penetration of atomic fluorine into the silicon-terminated (111) surface of C54-phase TiSi$_2$, axes a < b < c, 1.5 F atoms/nm², from its most stable site up to 2.15 Å deep to that 2.15 to 4.3 Å deep | r2SCAN+rVV10 on rescaled rev-vdW-DF2 geometries (remark: not checked against measurements; the clean surface is partly reconstructed; a lower route may have been missed; not the effective barrier, as the route passes a lower minimum that would trap the atom) | energy of the saddle point relative to the starting site (without zero-point energy): 0.64 eV
inward diffusion of B at the Ir(100) surface, 1.7 B atoms/nm², from its most stable site up to 2.15 Å deep to that 2.15 to 4.3 Å deep | rev-vdW-DF2 (remark: not checked against measurements; the real surface reconstructs, unlike this one; a host atom moved far off its site; the saddle leads to a state with a displaced host atom; not the effective barrier, as the route passes a lower minimum that would trap the atom) | energy of the saddle point relative to the starting site (without zero-point energy): 1.89 eV
near-surface N diffusion into the Si-terminated (112) slab of tetragonal MoSi$_2$, the most weakly bound atom of an adsorbed layer of 4.8 N atoms/nm² (4 per cell), with the others left on the surface, from its most stable site up to 2.15 Å deep to that 2.15 to 4.3 Å deep | rev-vdW-DF2 (remark: not checked against measurements; not the effective barrier, as the route passes a lower minimum that would trap the atom) | energy of the saddle point relative to the starting site (without zero-point energy): 1.65 eV
O diffusing outward at the Pt(111) surface, the most weakly bound atom of an adsorbed layer of 14.8 O atoms/nm² (7 per cell), with the others left on the surface, from its most stable site up to 2.15 Å deep to that on the surface | BEEF-vdW on rescaled rev-vdW-DF2 geometries (remark: not checked against measurements; a host atom moved far off its site; metastable, as a structure with a displaced host atom lies lower; the saddle leads to a state with a displaced host atom; not the effective barrier, as the route passes a lower minimum that would trap the atom) | energy of the saddle point relative to the starting site (without zero-point energy): 1.22 eV
outward O diffusion at the mixed Ru/Si-terminated (110) surface of CsCl-type RuSi, the most weakly bound atom of an adsorbed layer of 5.5 O atoms/nm² (4 per cell), with the others left on the surface, from its most stable site 2.15 to 4.3 Å deep to that on the surface | BEEF-vdW on rescaled rev-vdW-DF2 geometries (remark: not checked against measurements; the layer reconstructs the surface, and other reconstructions may be lower; not the effective barrier, as the route passes a lower minimum that would trap the atom) | energy of the saddle point relative to the starting site (without zero-point energy): 0.41 eV
diffusion of subsurface O toward the Al-terminated RuAl(100) surface, the most weakly bound atom of an adsorbed layer of 5.6 O atoms/nm² (4 per cell), with the others left on the surface, from its most stable site up to 2.15 Å deep to that on the surface | rev-vdW-DF2 (remark: not checked against measurements; metastable, as a structure with another adatom moved lies lower; the saddle leads to a state with another adatom moved; not the effective barrier, as the route passes a lower minimum that would trap the atom) | energy of the saddle point relative to the starting site (without zero-point energy): 0.19 eV
outward diffusion of P at the Si-terminated CoSi2(111) surface, 2.0 P atoms/nm², from its most stable site up to 2.58 Å deep to that on the surface | RPBE on rescaled rev-vdW-DF2 geometries (remark: not checked against measurements; the thin clean slab is slightly more stable with its upper planes slid; metastable, as a structure with a displaced host atom lies over 1 eV lower; the saddle leads to a state with a displaced host atom; not the effective barrier, as the route passes a lower minimum that would trap the atom) | energy of the saddle point relative to the starting site (without zero-point energy): 0.07 eV
diffusion of subsurface O toward the Si-terminated NiSi$_2$(111) surface, the most weakly bound atom of an adsorbed layer of 5.9 O atoms/nm² (3 per cell), with the others left on the surface, from its most stable site up to 2.58 Å deep to that on the surface | rev-vdW-DF2 (remark: not checked against measurements; the layer reconstructs the surface, and other reconstructions may be lower; a whole plane shifted sideways, so it may depend on the slab's size; the saddle leads to a state with a displaced host atom; not the effective barrier, as the route passes a lower minimum that would trap the atom) | energy of the saddle point relative to the starting site (without zero-point energy): 0.22 eV
inward diffusion of Cl at the Si-terminated IrSi(011) surface, axes b < a < c, 1.3 Cl atoms/nm², from its most stable site up to 2.15 Å deep to that 2.15 to 4.3 Å deep | r2SCAN+rVV10 on rescaled rev-vdW-DF2 geometries (remark: not checked against measurements; a host atom moved far off its site; metastable, as a structure with a displaced host atom lies over 1 eV lower; a whole plane shifted sideways, so it may depend on the slab's size; a lower minimum on the outer side makes the barrier from there higher; the saddle leads to a state with a displaced host atom; not the effective barrier, as the route passes a lower minimum that would trap the atom) | energy of the saddle point relative to the starting site (without zero-point energy): 0.74 eV
diffusion of subsurface C toward the Al-terminated NiAl(100) surface, 1.5 C atoms/nm², from its most stable site 2.15 to 4.3 Å deep to that up to 2.15 Å deep | rev-vdW-DF2 (remark: not checked against measurements; not the effective barrier, as the route passes a lower minimum that would trap the atom) | energy of the saddle point relative to the starting site (without zero-point energy): 0.05 eV
O diffusing outward at the Ru(10$\bar{1}$0) surface, the most weakly bound atom of an adsorbed layer of 4.3 O atoms/nm² (3 per cell), with the others left on the surface, from its most stable site 2.15 to 4.3 Å deep to that up to 2.15 Å deep | BEEF-vdW on rescaled rev-vdW-DF2 geometries (remark: not checked against measurements; not the effective barrier, as the route passes a lower minimum that would trap the atom) | energy of the saddle point relative to the starting site (without zero-point energy): 1.34 eV
diffusion of subsurface N toward the Al-terminated Al$_3$Ti(110) surface, the most weakly bound atom of an adsorbed layer of 10.0 N atoms/nm² (7 per cell), with the others left on the surface, from its most stable site up to 2.15 Å deep to that on the surface | r2SCAN+rVV10 on rescaled rev-vdW-DF2 geometries (remark: not checked against measurements; the layer reconstructs the surface, and other reconstructions may be lower; a whole plane shifted sideways, so it may depend on the slab's size; metastable, as a structure with a displaced host atom lies lower; the highest saddle may be that of a move along the surface; the saddle leads to a state with a displaced host atom; not the effective barrier, as the route passes a lower minimum that would trap the atom) | energy of the saddle point relative to the starting site (without zero-point energy): 1.13 eV
near-surface diffusion of P away from the bulk in Si/Ti-terminated TiSi(210), axes b < c < a, 1.0 P atoms/nm², from its most stable site up to 2.15 Å deep to that on the surface | rev-vdW-DF2 (remark: not checked against measurements; metastable, as a structure with a displaced host atom lies over 1 eV lower; a lower route may have been missed; the saddle leads to a state with a displaced host atom; not the effective barrier, as the route passes a lower minimum that would trap the atom) | energy of the saddle point relative to the starting site (without zero-point energy): 0.16 eV